DFT results

HfSiC2 (R3m) | r2SCAN (remark: doubtful) | formation energy -0.17 eV/atom
PtAu$_3$Bi$_2$Sn$_2$ (P3m1) | PET-MAD-S 1.6 (machine-learned potential) | formation energy -0.15 eV/atom
Li2TaNbO6 (C2) | PBE | formation energy -2.63 eV/atom
TiSnSe$_2$Te$_2$ (Pm) | rev-vdW-DF2 | formation energy -0.54 eV/atom
HfSeTe (P3m1), freestanding sheet, 1 ML | PET-OMat-S (machine-learned potential) (remark: doubtful: it includes the strain energy of another functional's geometry) | formation energy -1.08 eV/atom
spinel mercury thioindate | PET-MAD-S 1.6 (machine-learned potential) | formation energy -0.67 eV/atom
Hf$_2$ZrTaSe$_8$ (C2/m), freestanding sheet, 1 ML | PBE+D3(BJ) | formation energy -1.07 eV/atom
Mg$_6$SeTe$_5$ (P$\bar{3}$m1) | revPBE (remark: doubtful: it includes the strain energy of another functional's geometry) | formation energy -0.87 eV/atom
TiAlGa$_2$O$_6$ (R3) | vdW-DF2 (remark: doubtful: it includes the strain energy of another functional's geometry) | formation energy -2.58 eV/atom
EuMg$_2$Bi$_2$ (P$\bar{3}$m1) | r2SCAN+D4 (remark: doubtful: it includes the strain energy of another functional's geometry) | formation energy -0.71 eV/atom
Sn$_3$Se$_4$S$_2$ (P$\bar{1}$), freestanding sheet, 1 ML | PBE+D3(BJ) | formation energy -0.34 eV/atom
3R-niobium(IV) selenide (R3m), freestanding sheet, 1 ML | PBEsol (remark: doubtful: it includes the strain energy of another functional's geometry) | formation energy -0.86 eV/atom
2H-tungsten(IV) sulfide | PW91 (remark: doubtful: it includes the strain energy of another functional's geometry) | formation energy -0.84 eV/atom; vs experiment: formation enthalpy -259.4 kJ/mol (hexagonal, 298 K)
AgCuSn (I4/mmm) | r2SCAN | formation energy 0.09 eV/atom
PtPdNi2SiGe3 (Pm) | MACE-MPA-0 (machine-learned potential) | formation energy -0.42 eV/atom
Ni$_2$Cu$_3$ (C2/m) | PBEsol | formation energy 0.02 eV/atom
B$_4$P$_3$N (P6$_3$mc) | PBE+D3(BJ) (remark: doubtful: it includes the strain energy of another functional's geometry) | formation energy -0.39 eV/atom
Sn2SSe (Pmn21) | PBEsol (remark: doubtful: it includes the strain energy of another functional's geometry) | formation energy -0.45 eV/atom
Li2NbBiO6 (R-3) | PBE | formation energy -1.89 eV/atom
NiCu (P$\bar{6}$m2) | PBE | formation energy 0.03 eV/atom
Li$_2$AgSn (Fm$\bar{3}$m) | PET-OMat-S (machine-learned potential) | formation energy -0.32 eV/atom
ZrTiGe$_2$Si$_2$ (C2) | PBEsol | formation energy -0.58 eV/atom
Ta$_3$Zr$_3$Sn$_2$ (Pmm2) | PBEsol | formation energy -0.18 eV/atom
ZnHgTe2 (R3m) | PBE+D3(BJ) (remark: doubtful: it includes the strain energy of another functional's geometry) | formation energy -0.20 eV/atom